| Crystal | System | Method | Remark | Segregation energy from a substitutional site in bulk RhAl (negative if bound) (most stable site) [eV] |
|---|---|---|---|---|
| Cl substituting for Al at the Σ3 (112)[1-10] symmetric tilt grain boundary in CsCl-type RhAl | one solute atom per 0.87 nm² | DFT-r2SCAN | not checked against measurements | -0.91 |